1. amorphous indium zinc oxide with an atomic In:Zn ratio of 1:5, In atom (with a share of the trapped electrons; neighbours O at 2.13, 2.14, 2.14 and 2.21 Å; nearest metal Zn at 2.66 Å; 2.18 Å from the defect) at an O vacancy (charge 0; the missing O was bonded to 1 In and 3 Zn; nearest metals Zn at 1.6 Å, Zn at 1.7 Å, In at 2.2 Å, Zn at 2.6 Å and Zn at 3.1 Å): LAK on r²SCAN geometries (remark: such values missed their lab check, which had only other elements; a learned potential made the glass; the sign means little, as η is near 1) ¹¹⁵In quadrupole coupling C_Q (eQV_zz/h) -130 MHz, quadrupole asymmetry parameter η 0.99